Calculated properties

We ran DFT-HSE06 on the Co-Zn compound Co3Zn (R-3m, no. 166) (remark: doubtful: it includes the strain energy of another functional's geometry) and found that its ΔH_f is 0.0 eV per atom.

When SrAu3Ga (P4/nmm) is calculated with DFT-PBEsol, the ΔH_f is -0.5 eV per atom.